Simulation summary

In3Pd2 (space group P-3m1) by DFT-PBEsol -> c-axis resistivity scaling figure of merit (ρ0λ) 19.02 10⁻¹⁶ Ω m²
Ti2HfCN2 (space group P3m1) by DFT-PBEsol -> c-axis resistivity scaling figure of merit (ρ0λ) 10.64 10⁻¹⁶ Ω m²
delta-Ni2Al3 (space group P-3m1) by DFT-PBEsol -> c-axis resistivity scaling figure of merit (ρ0λ) 18.40 10⁻¹⁶ Ω m²
GaHgTe2 (space group R-3m), using the InGaTe2 cell parameters by DFT-PBEsol -> c-axis resistivity scaling figure of merit (ρ0λ) 21.47 10⁻¹⁶ Ω m²
ZrTi2Si2 (space group I4/mmm) by DFT-PBEsol -> c-axis resistivity scaling figure of merit (ρ0λ) 30.02 10⁻¹⁶ Ω m²
Nb2ZrCN2 (space group P-3m1) by DFT-PBE -> c-axis resistivity scaling figure of merit (ρ0λ) 8.609 10⁻¹⁶ Ω m²
TiHf2C2N (space group I4mm) by DFT-PBE -> c-axis resistivity scaling figure of merit (ρ0λ) 14.05 10⁻¹⁶ Ω m²
Ga3Ni2 (space group P-3m1) by DFT-PBE -> c-axis resistivity scaling figure of merit (ρ0λ) 18.46 10⁻¹⁶ Ω m²
NiRuZrSi2 (space group I-4m2) by DFT-PBE -> c-axis resistivity scaling figure of merit (ρ0λ) 8.937 10⁻¹⁶ Ω m²
Ga2Ni2YC (space group I4/mmm) by DFT-PBE -> c-axis resistivity scaling figure of merit (ρ0λ) 11.78 10⁻¹⁶ Ω m²
TiLi (space group P4/nmm) by DFT-PBEsol -> c-axis resistivity scaling figure of merit (ρ0λ) 10.35 10⁻¹⁶ Ω m²
Ta2B (space group I4/mcm) by DFT-PBEsol -> c-axis resistivity scaling figure of merit (ρ0λ) 7.308 10⁻¹⁶ Ω m²